DFT results

PbMgS2 (space group R-3m) by r2SCAN -> closest Mg–S contact distance 2.67 Å, closest Pb–S contact distance 2.96 Å
tetragonal Nb5CrRu10B4 (space group No. 83) by r2SCAN -> closest Ru–B contact distance 2.16 Å, closest Cr–Ru contact distance 2.58 Å, closest Nb–Ru contact distance 2.62 Å, closest Nb–B contact distance 2.65 Å
cubic LaPdSb (space group No. 216) by r2SCAN+rVV10 -> closest La–Pd contact distance 2.94 Å, closest Pd–Sb contact distance 2.94 Å
trigonal Ba3Pt4Zn2In2 (space group No. 164) by r2SCAN -> closest Pt–Zn contact distance 2.60 Å, closest Pt–In contact distance 2.68 Å, closest Ba–Pt contact distance 3.31 Å
monoclinic Ti3Au4Zn2 (space group No. 12) by r2SCAN -> closest Au–Zn contact distance 2.74 Å, closest Ti–Au contact distance 2.74 Å
Hf4FeCuP2 (space group Pm) by r2SCAN -> closest Cu–P contact distance 2.31 Å, closest Fe–P contact distance 2.35 Å, closest Hf–Fe contact distance 2.62 Å, closest Hf–P contact distance 2.65 Å
Sr4InGa3 (space group Pmm2) by r2SCAN -> closest Ga–Ga contact distance 2.60 Å, closest In–Ga contact distance 2.78 Å, closest Sr–Ga contact distance 3.34 Å, closest Sr–In contact distance 3.44 Å
tetragonal Ag2Au9Ge (space group No. 123) by r2SCAN -> closest Ag–Au contact distance 2.90 Å, closest Au–Au contact distance 2.90 Å, closest Au–Ge contact distance 2.90 Å
tetragonal niobium-germanium (space group No. 82) by r2SCAN -> closest Nb–Nb contact distance 2.60 Å, closest Nb–Ge contact distance 2.62 Å
Ag5OF4 (space group I4/m) by r2SCAN -> closest Ag–O contact distance 2.24 Å, closest Ag–F contact distance 2.28 Å
rhombohedral Na4ErY3Se8 (space group No. 166) by r2SCAN+rVV10 -> closest Er–Se contact distance 2.84 Å, closest Y–Se contact distance 2.86 Å, closest Na–Se contact distance 2.99 Å
orthorhombic GeTaS3 (space group No. 62) by r2SCAN+rVV10 -> closest Ge–S contact distance 2.37 Å, closest Ta–S contact distance 2.45 Å
rhombohedral LaPdAgZn (space group No. 160) by r2SCAN -> closest Pd–Zn contact distance 2.63 Å, closest Ag–Zn contact distance 2.74 Å, closest La–Ag contact distance 3.08 Å
cubic Cr4Al13Ge4 (space group No. 216) by r2SCAN -> closest Al–Ge contact distance 2.39 Å, closest Cr–Ge contact distance 2.44 Å, closest Cr–Al contact distance 2.45 Å
tetragonal NaCaRh4Ge4 (space group No. 123) by r2SCAN -> closest Rh–Ge contact distance 2.42 Å, closest Ca–Ge contact distance 3.21 Å, closest Na–Ge contact distance 3.21 Å
triclinic La5Ga4SnSb10 (space group No. 1) by r2SCAN+rVV10 -> closest Ga–Ga contact distance 2.54 Å, closest Ga–Sb contact distance 2.65 Å, closest Ga–Sn contact distance 2.72 Å, closest Sb–Sb contact distance 3.10 Å, closest La–Sb contact distance 3.29 Å
cubic LaPtCu4 (space group No. 216) by r2SCAN -> closest Cu–Cu contact distance 2.50 Å, closest La–Cu contact distance 2.97 Å, closest Pt–Cu contact distance 2.97 Å
Fe2NiAl (space group P4/mmm) by r2SCAN -> closest Fe–Fe contact distance 2.48 Å, closest Ni–Al contact distance 2.48 Å
orthorhombic Sr2BiVO6 (space group No. 36) by r2SCAN -> closest V–O contact distance 1.71 Å, closest Bi–O contact distance 2.21 Å, closest Sr–O contact distance 2.47 Å
Y6AuSe3S2 (space group C2/m) by r2SCAN -> closest Y–S contact distance 2.80 Å, closest Y–Au contact distance 2.83 Å, closest Y–Se contact distance 2.89 Å
monoclinic Ba3PdGa2 (space group No. 15) by r2SCAN -> closest Ga–Ga contact distance 2.49 Å, closest Pd–Ga contact distance 2.55 Å, closest Ba–Pd contact distance 3.16 Å
tetragonal In3Bi (space group No. 123) by r2SCAN+rVV10 -> closest In–Bi contact distance 3.39 Å, closest In–In contact distance 3.39 Å
monoclinic Pb2Pt3O8 (space group No. 12) by r2SCAN+rVV10 -> closest Pt–O contact distance 2.00 Å, closest Pb–O contact distance 2.30 Å
Li3Cr2NpS6 (space group C2/m) by r2SCAN -> closest Cr–S contact distance 2.45 Å, closest Li–S contact distance 2.48 Å, closest Np–S contact distance 2.73 Å